DFT results

[DFT-r2SCAN] Ag at the Σ3(111)[1-10] coherent twin boundary in fcc Rh, substituting for Rh, 1.33 solute atoms per nm²: minimum Ag–Rh separation = 2.73 Å, Bader charge of the Ag solute = 0.05 e, normal expansion relative to the clean grain boundary = 0.02 Å